- amorphous InGaZnO_x (In/Ga/Zn molar ratio 10/1/1), O atom (neighbours Ga at 1.91 Å (which has 5 O), Zn at 2.05 Å (5 O), In at 2.31 Å (6 O), In at 2.57 Å (6 O)), quenched sample #7, defects: none, rearranged to lower energy, broadening: 1 eV, energy calibration: measured ZnO peak: r2SCAN with half a core hole (remark: such values missed their lab check; a learned potential made the glass) leading-edge position of the O K-edge XAS at σ_abs = 0.25 Mb 531.51 eV, E_centroid (O K-edge XAS, 528–548 eV) 538.45 eV, energy position of peak 1 of 4 in the O K-edge X-ray absorption near-edge structure 533.7 eV, E_peak (O K-edge XAS, 2nd of 4 peaks) 537.8 eV, energy of the 3rd of 4 absorption maxima at the oxygen K edge 540.9 eV, location of the 4th of 4 maxima in the O K-edge absorption cross-section 546.4 eV
- amorphous InGaZnO_x (In/Ga/Zn molar ratio 1/1/2), O atom (neighbours Ga at 1.91 Å (which has 4 O), Ga at 1.98 Å (4 O), In at 2.19 Å (5 O), In at 2.26 Å (6 O); 2.0 Å from the defect) at an O vacancy (charge +2; the missing O was bonded to 1 In and 2 Ga; nearest metals Ga at 1.8 Å, In at 2.4 Å, Ga at 2.7 Å, Ga at 3.2 Å and In at 3.6 Å), broadening width 1 eV, energies corrected to reproduce the experimental peak in ZnO: r2SCAN with a full core hole (remark: such values missed their lab check; a learned potential made the glass) leading-edge position of the O K-edge XAS at σ_abs = 0.25 Mb 532.64 eV, E_centroid (O K-edge XAS, 528–548 eV) 538.58 eV, energy position of peak 1 of 2 in the O K-edge X-ray absorption near-edge structure 534.2 eV, E_peak (O K-edge XAS, 2nd of 2 peaks) 538.1 eV
- amorphous Ga-Zn oxide (Ga:Zn = 1:1), O atom (neighbours Ga at 1.83 Å (which has 5 O), Ga at 1.90 Å (5 O), Zn at 2.18 Å (6 O)), defect-free, quenched sample 4, 1 eV broadening, energy scale calibrated to ZnO's measured peak: r2SCAN with a full core hole (remark: such values missed their lab check; a learned potential made the glass) leading-edge position of the O K-edge XAS at σ_abs = 0.25 Mb 532.31 eV, E_centroid (O K-edge XAS, 528–548 eV) 538.60 eV, energy position of peak 1 of 2 in the O K-edge X-ray absorption near-edge structure 534.4 eV, E_peak (O K-edge XAS, 2nd of 2 peaks) 541.1 eV
- amorphous ternary oxide containing indium and gallium in a mole ratio of 3 to 1, O atom (of a hydroxyl; neighbours In at 2.24 Å (which has 6 O), In at 2.40 Å (6 O), In at 2.47 Å (6 O); H at 0.977 Å; 0.98 Å from the defect) at interstitial H (charge +1; as a hydroxyl; nearest metals In at 2.4 Å, In at 2.6 Å, In at 2.6 Å, In at 2.8 Å and In at 2.9 Å), broadening width 1 eV, energies corrected to reproduce the experimental peak in ZnO: r2SCAN with a full core hole (remark: such values missed their lab check; a learned potential made the glass) leading-edge position of the O K-edge XAS at σ_abs = 0.25 Mb 532.79 eV, E_centroid (O K-edge XAS, 528–548 eV) 538.93 eV, energy position of peak 1 of 4 in the O K-edge X-ray absorption near-edge structure 534.2 eV, E_peak (O K-edge XAS, 2nd of 4 peaks) 537.5 eV, energy of the 3rd of 4 absorption maxima at the oxygen K edge 540.3 eV, location of the 4th of 4 maxima in the O K-edge absorption cross-section 544.1 eV
- amorphous InGaZnO_x (In/Ga/Zn molar ratio 4/1/1), O atom (of a hydroxyl; neighbours In at 2.21 Å (which has 6 O), In at 2.25 Å (6 O), In at 2.30 Å (6 O); H at 1.018 Å; 1.02 Å from the defect) at interstitial H (charge +1; as a hydroxyl; nearest metals In at 2.5 Å, In at 2.6 Å, In at 2.6 Å, In at 2.7 Å and Ga at 2.8 Å), broadening width 1 eV, energies corrected to reproduce the experimental peak in ZnO: r2SCAN with half a core hole (remark: such values missed their lab check; a learned potential made the glass) leading-edge position of the O K-edge XAS at σ_abs = 0.25 Mb 532.94 eV, E_centroid (O K-edge XAS, 528–548 eV) 539.66 eV, energy position of peak 1 of 2 in the O K-edge X-ray absorption near-edge structure 535.0 eV, E_peak (O K-edge XAS, 2nd of 2 peaks) 541.4 eV
- amorphous Ga-Zn oxide (Ga:Zn = 1:2), O atom (neighbours Ga at 1.93 Å (which has 4 O), Ga at 1.97 Å (4 O), Zn at 2.05 Å (4 O), Ga at 2.08 Å (4 O); 2.69 Å from the defect) at an O vacancy (charge +2; the missing O was bonded to 2 Ga and 2 Zn; nearest metals Ga at 2.1 Å, Zn at 2.4 Å, Zn at 2.8 Å, Ga at 3.0 Å and Zn at 3.4 Å), 1 eV broadening, energy scale calibrated to ZnO's measured peak: r2SCAN with half a core hole (remark: such values missed their lab check; a learned potential made the glass; includes a lasting rearrangement of the glass) leading-edge position of the O K-edge XAS at σ_abs = 0.25 Mb 533.07 eV, E_centroid (O K-edge XAS, 528–548 eV) 538.91 eV, energy position of peak 1 of 3 in the O K-edge X-ray absorption near-edge structure 535.0 eV, E_peak (O K-edge XAS, 2nd of 3 peaks) 537.4 eV, energy of the 3rd of 3 absorption maxima at the oxygen K edge 545.5 eV
- amorphous ternary oxide containing indium and gallium in a mole ratio of 2 to 1, O atom (neighbours Ga at 1.94 Å (which has 5 O), In at 2.13 Å (6 O), In at 2.23 Å (6 O), In at 2.27 Å (6 O)), melt-quench model no. 3, without defects, 1 eV smearing, energy calibration from the experimental ZnO peak position: r2SCAN with half a core hole (remark: such values missed their lab check; a learned potential made the glass) leading-edge position of the O K-edge XAS at σ_abs = 0.25 Mb 531.96 eV, E_centroid (O K-edge XAS, 528–548 eV) 538.54 eV, energy position of peak 1 of 2 in the O K-edge X-ray absorption near-edge structure 534.2 eV, E_peak (O K-edge XAS, 2nd of 2 peaks) 539.6 eV
- amorphous ternary oxide containing gallium and zinc in a mole ratio of 5 to 1, O atom (neighbours Ga at 1.89 Å (which has 4 O), Ga at 1.91 Å (4 O), Ga at 1.91 Å (4 O)), melt-quench model no. 4, without defects, 1 eV smearing, energy calibration from the experimental ZnO peak position: r2SCAN with a full core hole (remark: such values missed their lab check; a learned potential made the glass) leading-edge position of the O K-edge XAS at σ_abs = 0.25 Mb 533.43 eV, E_centroid (O K-edge XAS, 528–548 eV) 538.54 eV, energy position of peak 1 of 3 in the O K-edge X-ray absorption near-edge structure 534.7 eV, E_peak (O K-edge XAS, 2nd of 3 peaks) 537.2 eV, energy of the 3rd of 3 absorption maxima at the oxygen K edge 545.6 eV
- amorphous InGaZnO_x (In/Ga/Zn molar ratio 1/3/2), O atom (neighbours Ga at 1.81 Å (which has 4 O), Ga at 1.82 Å (4 O)), melt-quench model no. 5, without defects, 1 eV smearing, energy calibration from the experimental ZnO peak position: LAK with a full core hole on r2SCAN geometries (remark: such values missed their lab check; a learned potential made the glass) leading-edge position of the O K-edge XAS at σ_abs = 0.25 Mb 531.62 eV, E_centroid (O K-edge XAS, 528–548 eV) 538.22 eV, energy position of peak 1 of 3 in the O K-edge X-ray absorption near-edge structure 535.7 eV, E_peak (O K-edge XAS, 2nd of 3 peaks) 542.4 eV, energy of the 3rd of 3 absorption maxima at the oxygen K edge 545.3 eV
- amorphous ternary oxide containing indium and zinc in a mole ratio of 1 to 2, random O atom, without defects: r2SCAN with half a core hole (remark: such values missed their lab check; a learned potential made the glass) onset energy E_onset of the O K absorption edge at 0.25 Mb (average of 56 site values, 1 eV broadening, calibrated against the measured ZnO peak) 531.56 eV, onset energy E_onset of the O K absorption edge at 0.25 Mb (smallest of 56 site values, 1 eV broadening, calibrated against the measured ZnO peak) 530.75 eV, maximum O K-edge absorption onset over 56 sites (cross-section threshold 0.25 Mb, 1 eV broadening, calibrated to the measured ZnO peak) 532.62 eV, 1σ dispersion in the onset position of the oxygen K absorption edge over 56 sites 0.35 eV, average O K-edge XAS onset for the 4 atoms with 2 In and 1 Zn nearest neighbors (σ_abs = 0.25 Mb, 1 eV broadening, calibrated against the measured peak of ZnO) 531.14 eV, average O K-edge XAS onset for the 17 atoms with 2 In and 2 Zn nearest neighbors (σ_abs = 0.25 Mb, 1 eV broadening, calibrated against the measured peak of ZnO) 531.46 eV
- InGaZnO4 in a low-density amorphous state at 5.24 g/cm³, mean spectrum of 8 random O atoms, melt-quench model no. 6, without defects, 1 eV smearing, energy calibration from the experimental ZnO peak position: LAK with a full core hole on r2SCAN geometries (remark: such values missed their lab check; a learned potential made the glass) leading-edge position of the O K-edge XAS at σ_abs = 0.25 Mb 532.11 eV, E_centroid (O K-edge XAS, 528–548 eV) 538.45 eV, energy position of peak 1 of 2 in the O K-edge X-ray absorption near-edge structure 534.4 eV, E_peak (O K-edge XAS, 2nd of 2 peaks) 536.2 eV
- amorphous In-Zn oxide (In:Zn = 1:5), O atom (neighbours Zn at 1.96 Å (which has 4 O), Zn at 1.99 Å (4 O), In at 2.12 Å (5 O), Zn at 2.19 Å (5 O)), defect-free, quenched sample 1, rearranged to a lower form, 1 eV broadening, energy scale calibrated to ZnO's measured peak: LAK with a full core hole on r2SCAN geometries (remark: such values missed their lab check; a learned potential made the glass) leading-edge position of the O K-edge XAS at σ_abs = 0.25 Mb 531.40 eV, E_centroid (O K-edge XAS, 528–548 eV) 538.28 eV, energy position of peak 1 of 3 in the O K-edge X-ray absorption near-edge structure 534.0 eV, E_peak (O K-edge XAS, 2nd of 3 peaks) 538.1 eV, energy of the 3rd of 3 absorption maxima at the oxygen K edge 546.9 eV